{"compound": "OSe₃Si₂", "space_group": "C2", "method": "DD-r2SCANH", "calculated band-gap energy [eV]": 4.16}
{"compound": "C₂Ge₂Pb₃Sn", "space_group": "Pmm2", "system": "(001) biaxial strain, ε∥ = +1.6%, ε⊥ = 0", "method": "r2SCAN", "calculated band-gap energy [eV]": 0.00}